Computed values

r2SCAN run on MgPtSc2O6 (#148) finished: rms displacement of Mg along c at 298 K = 0.084 Å, rms displacement of Mg perpendicular to c at 298 K = 0.065 Å, rms displacement of Pt along c at 298 K = 0.054 Å, rms displacement of Pt perpendicular to c at 298 K = 0.050 Å, rms displacement of Sc along c at 298 K = 0.079 Å, rms displacement of Sc perpendicular to c at 298 K = 0.062 Å